Calculated properties

- KLiO6Ta2 (R3, #146): PBE lattice constant a 5.619 Å, length of lattice vector c 14.06 Å, density 6.532 g cm⁻³, mean NN distance 2.014 Å, d_min(O–first shell) 1.901 Å, longest O–neighbour distance in the first coordination sphere 2.127 Å
- Al5CoTiW (P4/mmm, #123): EAM (force field) volume 16.1 Å³/atom